Computed values

At the r²SCAN level, double perovskite LiLa2SbO6 shows an elastic constant (C44) of 79.6 GPa, an elastic constant (C55) of 68.8 GPa, an elastic constant (C66) of 50.6 GPa, an elastic constant (C15) of 2.6 GPa, an elastic constant (C25) of -5.8 GPa and an elastic constant (C35) of -0.2 GPa.
At the r²SCAN level, L12 Mn3Sb in #221 shows an elastic constant (C11) of 135 GPa, an elastic constant (C12) of 38.3 GPa and an elastic constant (C44) of 39.7 GPa.
According to r²SCAN, LaY3 in Cmcm has an elastic constant (C11) of 68.7 GPa, an elastic constant (C12) of 26.6 GPa, an elastic constant (C13) of 12.0 GPa, an elastic constant (C22) of 63.1 GPa, an elastic constant (C23) of 16.3 GPa and an elastic constant (C33) of 70.8 GPa.
At the r²SCAN level, VPtSi in Pnma shows an elastic constant (C11) of 257 GPa, an elastic constant (C12) of 126 GPa, an elastic constant (C13) of 119 GPa, an elastic constant (C22) of 299 GPa, an elastic constant (C23) of 123 GPa and an elastic constant (C33) of 373 GPa.
At the r²SCAN level, Cu5O2(AsO4)2 in #2 shows an elastic constant (C11) of 174 GPa, an elastic constant (C12) of 97.3 GPa, an elastic constant (C13) of 86.6 GPa, an elastic constant (C22) of 163 GPa, an elastic constant (C23) of 75.6 GPa and an elastic constant (C33) of 146 GPa.
At the r²SCAN+U level, Cu3Mn4ThO12 in Im-3 shows an elastic constant (C11) of 310 GPa, an elastic constant (C12) of 164 GPa and an elastic constant (C44) of 103 GPa.
According to r²SCAN+U, TiV7O12 in P1 has an elastic constant (C11) of 324 GPa, an elastic constant (C12) of 168 GPa, an elastic constant (C13) of 144 GPa, an elastic constant (C22) of 362 GPa, an elastic constant (C23) of 144 GPa and an elastic constant (C33) of 356 GPa.
According to r²SCAN, intermetallic Sc4In5Ga2 in #10 has an elastic constant (C11) of 128 GPa, an elastic constant (C12) of 46.1 GPa, an elastic constant (C13) of 49.4 GPa, an elastic constant (C22) of 89.7 GPa, an elastic constant (C23) of 70.9 GPa and an elastic constant (C33) of 116 GPa.
At the r²SCAN level, the strontium silver hafnium fluoride SrAg2HfF8 in #47 shows an elastic constant (C11) of 138 GPa, an elastic constant (C12) of 51.7 GPa, an elastic constant (C13) of 56.3 GPa, an elastic constant (C22) of 104 GPa, an elastic constant (C23) of 47.0 GPa and an elastic constant (C33) of 117 GPa.
According to r²SCAN, Sr2Te3O8 in #15 has an elastic constant (C11) of 52.4 GPa, an elastic constant (C12) of 17.2 GPa, an elastic constant (C13) of 2.4 GPa, an elastic constant (C22) of 36.5 GPa, an elastic constant (C23) of 5.3 GPa and an elastic constant (C33) of 40.2 GPa.
At the r²SCAN+rVV10 level, the barium calcium indium nitride BaCaInN in #63 shows an elastic constant (C11) of 67.8 GPa, an elastic constant (C12) of 19.5 GPa, an elastic constant (C13) of 22.0 GPa, an elastic constant (C22) of 47.6 GPa, an elastic constant (C23) of 36.0 GPa and an elastic constant (C33) of 89.4 GPa.
At the r²SCAN level, intermetallic Zr5ZnAl3 in #193 shows an elastic constant (C11) of 216 GPa, an elastic constant (C12) of 71.8 GPa, an elastic constant (C13) of 52.2 GPa, an elastic constant (C33) of 195 GPa and an elastic constant (C44) of 53.8 GPa.
According to r²SCAN, the calcium lanthanum copper sulfide CaLa4Cu6S10 in #2 has an elastic constant (C24) of -3.3 GPa, an elastic constant (C25) of 6.3 GPa, an elastic constant (C26) of 0.5 GPa, an elastic constant (C34) of -2.4 GPa, an elastic constant (C35) of -4.0 GPa and an elastic constant (C36) of -6.4 GPa.
At the r²SCAN level, the yttrium titanium tin oxide Y2TiSnO7 in #74 shows an elastic constant (C44) of 113 GPa, an elastic constant (C55) of 89.4 GPa and an elastic constant (C66) of 114 GPa.
At the r²SCAN level, Cu2AsS3 in Cc shows an elastic constant (C44) of 9.4 GPa, an elastic constant (C55) of 7.2 GPa, an elastic constant (C66) of 32.4 GPa, an elastic constant (C15) of 1.0 GPa, an elastic constant (C25) of -10.2 GPa and an elastic constant (C35) of -10.4 GPa.
At the r²SCAN level, LaZrNi10 in Pmmm shows an elastic constant (C44) of 64.5 GPa, an elastic constant (C55) of 68.8 GPa and an elastic constant (C66) of 74.3 GPa.